| formula | system | method | remark | energy relative to the polar orthorhombic Pca2_1 phase [meV per formula unit] |
|---|---|---|---|---|
| P21/c ZrO2 co-doped with 6.25% Al and 3.12% Ge on the cation sublattice, charge-compensated by vacancies on 1.56% of O sites | stress-free, Zr29Al2GeO63 SQS supercell, one configuration | HSE06 on r2SCAN+rVV10 geometries | not checked against measurements; the polar phase is strongly distorted | -46.9 |
| ZrO2 in the tetragonal P42/nmc structure with Sc replacing 6.25% of the cations and F replacing 3.12% of the anions | stress-free, Zr30Sc2O62F2 SQS supercell, one configuration | DFT (r2SCAN) | the same calculation in r2SCAN+rVV10 missed its lab check | 36.2 |
| Si-doped antipolar o-ZrO2 (Pbca) with Si on 6.25% of cation sites and 3.12% of O sites vacant without charge compensation | stress-free, Zr30Si2O62 SQS supercell, one configuration | HSE06 on r2SCAN+rVV10 geometries | not checked against measurements | 28.2 |
| tetragonal (P42/nmc) Hf0.5Zr0.5O2 with Si on 3.12% of the cation sites | stress-free, one quasi-random Zr16Hf15SiO64 cell | r2SCAN+rVV10 | this method missed its lab check | 5.5 |
| tetragonal (P42/nmc) Hf0.5Zr0.5O2 co-doped with Al on 6.25% and Sc on 6.25% of the cation sites, with compensating vacancies on 3.12% of the O sites | stress-free, Hf14Zr14Al2Sc2O62 SQS supercell, one configuration | DFT-LDA | the same calculation in r2SCAN+rVV10 missed its lab check; a more distorted form of the stress-free polar phase is lower; the tetragonal cell is distorted, and is tetragonal only on average | -31.5 |
| Ce-substituted Pbca ZrO2 (antipolar orthorhombic), Ce/(all cations) = 6.25% | stress-free, Zr30Ce2O64 SQS supercell, one configuration | HSE06 on r2SCAN+rVV10 geometries | not checked against measurements | -3.3 |
| Hf0.5Zr0.5O2 in the tetragonal P42/nmc structure with Al replacing 3.12% of the cations and F replacing 1.56% of the anions | stress-free, Zr16Hf15AlO63F SQS supercell, one configuration | r2SCAN+rVV10 | this method missed its lab check | 39.1 |
| tetragonal (P42/nmc) HfO2:Gd with Gd at a cation-site fraction of 12.5% and compensating V_O at an O-site fraction of 3.12% | stress-free, Hf28Gd4O62 SQS supercell, one configuration | DFT-LDA | the same calculation in r2SCAN+rVV10 missed its lab check; the tetragonal cell is distorted, and is tetragonal only on average | -25.5 |